{"formula": "trigonal ordered Cd0.5Hg0.5S", "sg": "P3m1", "xc": "r2SCAN+SOC", "average volume per atom [A^3/atom]": 25.6}
{"formula": "RbLaTl2I6", "sg": "R3", "xc": "revM06", "remark": "doubtful: it relaxed to a cell whose proportions differ from the given one's by over 8%", "average volume per atom [A^3/atom]": 50.3}
{"formula": "tetragonal intermetallic Sc3CoPt2", "sg": "P4/mmm", "xc": "SevenNet-0 (machine-learned potential)", "average volume per atom [A^3/atom]": 17.2}
{"formula": "chalcopyrite MgGeP2", "xc": "r2SCAN+SOC", "average volume per atom [A^3/atom]": 22.1}